Simulation summary

Crystal & Space group & Case & Theory & Remark & Result \\
\hline
Nb2IrRh & P4/mmm, No. 123 & - & r²SCAN+D3(BJ)+SOC & - & density of states within about 0.4 eV of the Fermi level 0.802 states/eV per atom \\
GdH3 & P-3c1 & - & HSE & - & density of states within about 0.4 eV of the Fermi level 0.006 states/eV per atom; largest spin moment on one atom 6.901 μB \\
TiHf5Zr3 & P-62m, No. 189 & - & AM05 & - & density of states within about 0.4 eV of the Fermi level 0.994 states/eV per atom; energy of mixing from TiZr8 and TiHf8 in the P6/mmm structure -13.54 meV/atom \\
CoNi2Ga6 & P-3m1, No. 164 & neutral He interstitial defect (He_{i}), supercell size: 36 atoms & GGA-PBEsol & doubtful: the cell's symmetry or starting geometry may have kept it from a lower structure & density of states within about 0.4 eV of the Fermi level 0.464 states/eV per atom \\
Al5N4As & Cm, No. 8 & O on the N site (O_{N}) (site 1 of 2), 1 out of 12 & BLYP & - & density of states within about 0.4 eV of the Fermi level 0.065 states/eV per atom \\
CaHf2Ni9 & R-3m, No. 166 & neutral antisite Hf on the Ni sublattice (Hf_{Ni}) (site 2 of 3), supercell size: 36 atoms & GGA-PBEsol & - & density of states within about 0.4 eV of the Fermi level 0.863 states/eV per atom; net spin moment of the cell 0.000 μB; largest spin moment on one atom 0.000 μB \\
rock-salt InN & Fm-3m, No. 225 & Cd on the In site (Cd_{In}), 1 out of 16 & GGA-PBEsol & - & density of states within about 0.4 eV of the Fermi level 0.286 states/eV per atom \\
Mn2FeGa & P4/mmm & - & GGA-PBEsol & - & density of states within about 0.4 eV of the Fermi level 0.887 states/eV per atom; spin polarisation near the Fermi level 13.62 %; largest spin moment on one atom 1.914 μB \\
CrIr2Rh & Amm2, No. 38 & neutral Cr vacancy (V_{Cr}) (site 1 of 2), supercell size: 32 atoms & r²SCAN+rVV10 & - & density of states within about 0.4 eV of the Fermi level 0.913 states/eV per atom; spin polarisation near the Fermi level 29.94 %; net spin moment of the cell 8.067 μB; largest spin moment on one atom 2.441 μB \\
MgAlB4 & P6/mmm, No. 191 & Ag on the Mg site (Ag_{Mg}), 1 out of 4 & MS-B86bl & - & density of states within about 0.4 eV of the Fermi level 0.122 states/eV per atom \\
InSb & Cmcm, No. 63 & Co on the In site (Co_{In}) (site 1 of 2), dopant: Co, 8.33% & OFR2 & - & density of states within about 0.4 eV of the Fermi level 0.466 states/eV per atom \\
Ba4As & Pm-3m, No. 221 & Ge on the As site (Ge_{As}), dopant: Ge, 12.5% & HSE & - & density of states within about 0.4 eV of the Fermi level 0.863 states/eV per atom \\
Ta5W3 & P4/mmm, No. 123 & Zr on the Ta site (Zr_{Ta}) (site 3 of 3), 1 out of 20 & r²SCAN & - & density of states within about 0.4 eV of the Fermi level 0.919 states/eV per atom \\
Sc3S4 & I4/mmm, No. 139 & neutral S vacancy (V_{S}) (4-fold site), supercell size: 35 atoms & r²SCAN & - & density of states within about 0.4 eV of the Fermi level 0.416 states/eV per atom \\
PdAuSn4 & P4/mmm & Cd substituting for Sn, 6.25% Cd & r²SCAN & - & density of states within about 0.4 eV of the Fermi level 0.380 states/eV per atom \\
Ti2W3C2N3 & P3m1, No. 156 & neutral W vacancy (V_{W}) (site 2 of 3), supercell size: 40 atoms & r²SCAN & doubtful: the cell isn't fully relaxed & density of states within about 0.4 eV of the Fermi level 0.278 states/eV per atom; spin polarisation near the Fermi level -1.14 %; net spin moment of the cell 4.117 μB; largest spin moment on one atom 0.509 μB \\